We ran PBEsol0 on Ga4NbVP2O16 (space group I-4, No. 82) (remark: doubtful: it includes the strain energy of another functional's geometry) and found that its alloy formation enthalpy from the P-4 parent compounds Ga2VPO8 and Ga2NbPO8 is -0.219 meV/atom.